{"formula": "TiMo2TaSi4", "sg": "Pmm2", "case": "+3% uniaxial strain along [010], other dimensions held", "xc": "PET-OMAD-S (machine-learned potential)", "strain energy E_s [meV per atom]": 13.85, "uniaxial tensile stress (negative in compression) [GPa]": 9.694}